Simulation summary

Calculations on LiCoFeF₆ [P321, #150] with r2SCAN+U yield a maximum local magnetic moment of 4.08 μ_B, a net magnetization of 0.70 T and a FM stabilisation energy against the most favourable competing order of -16 meV per magnetic atom.

Calculations on Mn₃Sn [Pm3̄m, #221] with DFT (r2SCAN) yield an E_form of -0.06 eV per atom.

With a learned potential, on a structure that the potential relaxed and DFT didn't, we obtain for NaCuAs₂O₆ [R3, #146] a V_MLIP (MLIP-relaxed geometry, not DFT-relaxed) of 11.02 Å³ per atom, a MLIP formation energy (MLIP-relaxed structure, no DFT relaxation) of -1.444 eV per atom and a machine-learned force field energy above the hull of competing phases (MLFF-optimised geometry, not optimised by DFT) of 52 meV per atom.

With r2SCAN+U, we obtain for K2HgNiF6 [Fm-3m] an E_form of -2.40 eV per atom.

Calculations on Cs3NiO2(O2)2 [P-1] with r2SCAN+U yield a mean atomic volume of 22.9 Å³ per atom.

With the learned potential PET-MAD, at its own relaxed structure and not DFT's, we obtain for Ba₃PtSn [Pnma, #62] a volume after relaxation with a machine learning potential of 40.52 Å³ per atom, a MLIP formation energy (MLIP-relaxed structures) of -0.792 eV per atom and an energy relative to competing phases from a machine-learning potential at its own optimized geometries of 64 meV per atom.

Calculations on cryolite-type Na₃ScCl₆ with hybrid DFT (HSE06) yield a calculated direct band gap of 5.66 eV.

With r2SCAN+rVV10, we obtain for Cs4AuCl5 [Amm2] a mean atomic volume of 32.6 Å³ per atom.

Calculations on TlAlO₂ [R32, #155] with DFT (r2SCAN) yield a calculated band gap Eg of 2.99 eV.

Calculations on cubic perovskite TlNiF3 [Pm-3m] with DFT (r2SCAN) yield a mean atomic volume of 13.6 Å³ per atom.

Calculations on Hf₂As₃PS₄ [R3m, #160] with r2SCAN+rVV10 yield a mean atomic volume of 23.6 Å³ per atom.

In experiments on KClO4 (orthorhombic, Pnma), the density is 2.52 g/cm³. With DFT-PBE, we obtain for KClO₄ [P2₁/m, #11] a crystallographic density Dx of 2.29 g/cc, an E_compound − E_competing phases of 40 meV per atom and a crystal binding energy relative to isolated atoms of 3.09 eV per atom.

Calculations on Lu₇Ir₅Te₈ [Amm2, #38] with DFT (r2SCAN) yield a mean atomic volume of 25.7 Å³ per atom.

With rev-vdW-DF2, we obtain for CsSnF3 [Pmmn] a magnetic moment of 0.00 μB/atom.

Calculations on SrLa₂Al₂O₇ [I4/mmm, #139] with r2SCANh yield a calculated direct band gap of 4.21 eV, a crystallographic density Dx of 5.70 g/cc and an E_compound − E_competing phases of 150 meV per atom.

With hybrid DFT (HSE06), we obtain for NaAgBr₄ [P1̄, #2] a calculated direct band gap of 1.17 eV.